NaO4Ti2 (Fd-3m), neutral vacant sodium site, 28-site supercell by DFT (LDA) => density of states within about 0.4 eV of the Fermi level 0.317 states/eV per atom
Rh3Ta (0001) (R-3m), film thickness 11.0 Å by hybrid DFT (HSE06) => density of states within about 0.2 eV of the Fermi level 0.695 states/eV per atom
S4SbV (C2/m), 2D form, layer number N = 1 by rVV10 => net magnetic moment 0.00 μB/atom
CuIrPdTi (110) (F-43m), film thickness 6.4 Å by DFT (r2SCAN) => mean distance to the nearest neighbour 2.554 Å, distance between the film's outermost nuclei 4.605 Å, shortest distance between two atoms 2.525 Å
GaSc3Zn2 (P4/mmm), neutral hydrogen interstitial defect, 24-site supercell by r²SCAN+D3(BJ)+SOC => density of states within about 0.4 eV of the Fermi level 0.588 states/eV per atom
Ir5Nb4Zn (P4/mmm) by DFT (PBEsol) => density of states within about 0.2 eV of the Fermi level 0.789 states/eV per atom, shear modulus (Hill average) 110.6 GPa, Young's modulus (Hill average) 291.7 GPa, elastic constant C11 432.3 GPa, elastic constant C12 141.7 GPa, elastic constant C13 221.4 GPa
Pd2Ta3 (I4/mmm), neutral vacant tantalum site (next to 2 Pd and 12 Ta), 25-atom simulation cell, Pd-rich chemical potentials by hybrid DFT (HSE06) (remark: doubtful: it includes the strain energy of another functional's geometry) => formation energy 2.94 eV
ordered Zr0.8Ti0.2N (R-3m), hafnium substitutional on zirconium (site 2 of 2), 25% Hf-doped by DFT (PBEsol) => density of states within about 0.4 eV of the Fermi level 0.343 states/eV per atom
InNTi2, (11-20)-oriented slab, with a thickness of about 9 Å, orientation given in the ordered crystal's own axes by mTASK => density of states within about 0.2 eV of the Fermi level 0.463 states/eV per atom
Ta5W4 (I4/mmm) by DFT (PBEsol) => elastic constant C33 383.5 GPa, elastic constant C44 71.01 GPa, Poisson's ratio (Hill average) 0.359, longitudinal speed of sound in a polycrystal 4.440 km/s, transverse speed of sound in a polycrystal 2.082 km/s, elastic Debye temperature 273.3 K
WIrCo2, (010) film, about 9 Å thick ({10-10} on the underlying hexagonal axes), with Ni for the outermost Ir by DFT (PBEsol) => density of states within about 0.2 eV of the Fermi level 0.994 states/eV per atom, spin polarisation near the Fermi level -10.60 %, largest spin moment on one atom 0.588 μB
Br6In2KY (R3), neutral antisite yttrium on the indium sublattice (site 1 of 2), 30-site supercell by PBEsol+SOC (remark: doubtful) => net spin moment of the cell 1.993 μB, largest spin moment on one atom 0.490 μB, largest orbital moment on one atom, in size 0.017 μB